Computed values

r2SCAN+U run on NiSnO3 (nickel stannate) in R-3, neutral nickel monovacancy, Ni-rich limit finished: energy of formation = 5.60 eV
r2SCAN+U+rVV10 run on Ni7MoO16 in P-1 finished: maximum on-site magnetic moment = 0.99 Bohr magnetons, saturation magnetic polarisation Js = 0.00 T, energy of the lowest non-ferromagnetic order relative to the ferromagnetic state = -2 meV per magnetic atom
r2SCAN run on Cu3Ti3O in Fd-3m, (110) surface, slab: large finished: E_ads(O) from r2SCAN = -2.883 eV
HSE06 run on V3NaO7 in Pnma finished: maximum on-site magnetic moment = 0.68 Bohr magnetons, saturation magnetic polarisation Js = 0.00 T, energy of the lowest non-ferromagnetic order relative to the ferromagnetic state = -3 meV per magnetic atom
r2SCAN run on Ni4Co25 in I-43m, dilute Li impurity finished: dissolution energy of lithium = 0.01 eV, E_sol(Li) at the solubility limit = 0.01 eV, Li solute misfit volume ΔV = 1.9 Å^3
r2SCAN run on CrPrGe3 in P63/mmc finished: crystallographic density Dx = 7.00 g/cm3, energy relative to competing phases = 46 meV/atom, DOS at the Fermi level = 0.24 per eV per atom
r2SCAN run on CoZn3 in P63/mmc, no spin finished: crystallographic density Dx = 8.53 g/cm3, cohesive energy (E_coh) = 2.27 eV per atom, DOS at the Fermi level = 0.588 per eV per atom
HSE06 without dispersion (on r2SCAN+rVV10's structures) run on SnCrSe3 in R-3, scheme: MBD-FI, parts: layers finished: exfoliation energy per unit area from dispersion-uncorrected HSE06 = 0.1 meV Å⁻²
r2SCAN run on monoclinic FeNbO4 in P2/c, (111) surface finished: surface energy per unit area = 0.94 J/m^2
r2SCAN+rVV10 run on Sn4Ti7 in R-3m finished: maximum on-site magnetic moment = 0.69 Bohr magnetons, saturation magnetic polarisation Js = 0.00 T, abs(P(EF)) = 0.00 %
r2SCAN run on ZnSr2AsN in P21/m finished: average volume per atom = 22.6 Å3/atom
RPBE run on Pt2Ge3 in Pnma, (410) surface, slab: large finished: O adsorption energy (RPBE) = 0.32 eV, RPBE Ead(CO) = -0.91 eV, RPBE adsorption energy of O relative to that of CO = 1.228 eV